HSE06 on r2SCAN geometries predicts that an O atom (bonded to 2 In and 1 Ga; 2.25 Å from the defect) at an O vacancy (charge +2; the missing O was bonded to 1 In and 2 Ga; nearest metals Ga at 2.1 Å, In at 2.3 Å, Ga at 2.4 Å, Ga at 3.0 Å and In at 3.5 Å) in amorphous In-Ga-O with In:Ga = 1:1 (remark: such values missed their lab check; a learned potential made the glass) has a ¹⁷O C_Q of 5.24 MHz. DD-r2SCAN predicts that a Sc dopant on a Hf site (ScHf) in HfO₂ (Pca2₁) (overall spin moment 2 μB when the defect charge is +1, 1 μB when it is 0) (remark: the same atoms are lower as another defect; from an extrapolated curve; such barriers missed their lab check, and real ones can be far lower) has a classical h⁺ capture barrier (CCD curve crossing, q_initial = 0) of 0.01 eV and a non-radiative hole-capture barrier by Marcus theory, starting from charge state 0 of 0.02 eV. DD-PBE0 on HSE06 geometries gives a Mo dopant on a Zn site (MoZn) in ZnO (charge +2, spin 1, about C3v symmetry, nucleus: Zn with 4 O at 1.96 to 2.03 Å, 3.45 Å from the atom with the most spin, mean of 3 alike) a ⁶⁷Zn quadrupolar coupling constant C_Q of 7.76 MHz and a spin density integrated over the atom's Voronoi cell of 0.005 electrons. r2SCAN with HSE06 band edges gives Pd on Zn's site in MgZn3Se4 (P-43m) (an ordered alloy) (remark: such peaks were too low in GaN) a luminescence peak if a centre of charge -1 captures a hole radiatively of 1.30 eV. optB88-vdW//rev-vdW-DF2 gives the reaction 3 AlH3(N(CH3)3)(g) + 1/2 [Cu(Me-amd)]2(g) → CuAl2(s) + AlH2(Me-amd)(g) + 3 N(CH3)3(g) + 7/2 H2(g) (Me-amd: N,N'-dimethylacetamidinate) (remark: this method missed its lab check, putting depositions too far uphill) a Gibbs free energy of reaction at 200 °C and 1 bar partial pressure of each gas of -3.77 eV, a Gibbs free energy of reaction at 300 °C and 1 bar partial pressure of each gas of -4.28 eV and a Gibbs free energy of reaction at 400 °C and 1 bar partial pressure of each gas of -4.80 eV. HSE06 on r2SCAN geometries gives α-Ga2O3 (R-3c) with F on 4.17% of the O sites (2.6×10²¹ cm⁻³) (periodic array of neutral dopants, at the undoped r2SCAN lattice, no spin-orbit coupling) (remark: this method missed its lab check) a rigid-band electron optical effective mass of the undoped host at equal carrier density of 0.513 m_e and a bare plasma frequency ω_p of the pristine host under rigid-band n-type doping to the same carrier density of 2.64 eV. r2SCAN+rVV10 predicts that monoclinic (P21/c) HfO2 with Se on 6.25% of the anion sites (stress-free, Hf32O60Se4 cell) (remark: not checked against measurements) has a bulk modulus (Voigt–Reuss–Hill average) of 167 GPa and a Hill shear modulus, G_H of 84 GPa. HSE06 on r2SCAN geometries gives an In atom (bonded to 5 O; 3.81 Å from the defect) at interstitial H (charge -1; as a hydroxyl; nearest metals Ga at 2.3 Å, Ga at 2.3 Å, Zn at 2.8 Å, Zn at 3.0 Å and In at 3.0 Å) in amorphous InGaZnO_x (In/Ga/Zn molar ratio 1/2/1) (remark: such values missed their lab check, which had only other elements; a learned potential made the glass; metals trap two of the electrons, and in HSE06 such forms are almost never as stable as charge +1; includes a lasting rearrangement of the glass; the sign means little, as η is near 1) a C_Q(¹¹⁵In) of -257 MHz. LAK on r2SCAN geometries predicts that a Ga atom (bonded to 4 O; 3.57 Å from the defect) at an O vacancy holding one H (charge -1; as H on metal; the missing O was bonded to 1 In and 3 Zn; nearest metals Zn at 1.7 Å, Zn at 1.9 Å, In at 2.0 Å, Zn at 2.1 Å and Zn at 3.3 Å) in amorphous InGaZnO_x (In/Ga/Zn molar ratio 3/1/2) (remark: such values missed their lab check; a learned potential made the glass; it may ionize in a larger cell; metals trap two of the electrons, and in HSE06 such forms are almost never as stable as charge +1) has a NQCC C_Q for Ga-71 of 15.5 MHz. r2SCAN predicts that an extra Ru atom in amorphous MgAl2O4 (Fermi level at mid-gap) (remark: not checked against measurements; a learned potential made the glass) has a minimum-energy charge state q of 1 e. RPBE predicts that diffusion of Sn in bulk bcc Mo (remark: the same calculation in r2SCAN missed its lab check) has an energy of substitutional Sn relative to the lowest-energy Sn configuration there of 0.00 eV and an energy difference between the substitutional Sn–vacancy pair on Mo sites and the most stable state of Sn there of 2.13 eV. LAK on r2SCAN geometries predicts that an O atom (bonded to 3 In and 1 Ga; 3.25 Å from the defect) at an O vacancy (charge 0; the missing O was bonded to 2 In and 2 Ga; nearest metals In at 1.8 Å, Ga at 1.8 Å, In at 2.1 Å, Ga at 2.3 Å and Ga at 3.7 Å) in amorphous In-Ga oxide (In:Ga = 2:1) (remark: such values missed their lab check; a learned potential made the glass) has a ¹⁷O C_Q of 2.41 MHz. r2SCAN with HSE06 band edges gives a Pt interstitial defect (Ptᵢ) in cubic CaF₂ (dopant-favourable growth limit, μ_Pt − μ_Pt(elemental) = 0 eV) (remark: a lower state may be missing; the guest may have taken a host atom's site; an unsure finite-size correction; not checked against measurements) a formation energy (charge +4, Fermi level at VBM) of -5.75 eV and a formation energy (charge +3, Fermi level at VBM) of -3.94 eV. RPBE//r2SCAN+rVV10 gives the etch step (*Si)3SiBr + HF(g) → (*Si)2SiBrF + *SiH (HF breaking the Si-Si back bond) on (111) surface of silicon with every outermost atom terminated by a single bromine atom (A_cell = 1.15 nm²) (remark: r2SCAN+rVV10 missed its lab check on barriers; a higher saddle may lie on the way; other bonds change too; the product probably lies well above its usual form) a back-reaction barrier of 1.55 eV. RPBE ΔSCF on r2SCAN+rVV10 geometries gives a Cl atom (bonded to 3 W of the surface) of reacted HfCl4 (split into Cl3Hf (on O and W) and Cl (on W)) on W(110), with half a layer of O in threefold hollows (2×1) (coverage 0.88 per nm²) (remark: its lab check passed, but had no case like this; other products may be lower) a Cl 2p3/2 core-level binding energy relative to E_F (calibrated against one experimental peak) of 199.32 eV. CCSD(T)//ωB97X-D3(BJ) predicts that the gas-phase dissociation AlMe(acac) → Al(acac) + CH3 (acac: acetylacetonato) (remark: not checked against measurements) has a bond strength (BDE, 0 K) of 1.89 eV.